Computed values

WRh3 in P63/mmc
functional: mBEEF
enthalpy of formation: -0.3 eV/atom

Hf<sub>4</sub>WSe<sub>5</sub>Te<sub>5</sub> in P3m1, No. 156
functional: rev-vdW-DF2
enthalpy of formation: -0.8 eV/atom

BaAlInPo4 in P4222
functional: DFT (r2SCAN)
enthalpy of formation: -0.8 eV/atom

TiRh<sub>4</sub>In<sub>3</sub> in I4/mmm, No. 139
functional: DFT (PBEsol)
enthalpy of formation: -0.6 eV/atom

BaZnS<sub>2</sub>O<sub>8</sub> in P-3, No. 147
functional: hybrid DFT (HSE06)
enthalpy of formation: -2.0 eV/atom

BaMgAg<sub>2</sub>P<sub>2</sub>O<sub>8</sub> in P-3, No. 147
functional: DFT (r2SCAN)
enthalpy of formation: -2.4 eV/atom

Mn<sub>5</sub>Fe<sub>2</sub>Ni<sub>7</sub> in P4/mmm, No. 123
functional: DFT (r2SCAN)
enthalpy of formation: -0.2 eV/atom

ScHfZr<sub>6</sub> in P-6m2, No. 187
functional: RPA@r2SCAN
enthalpy of formation: 0.0 eV/atom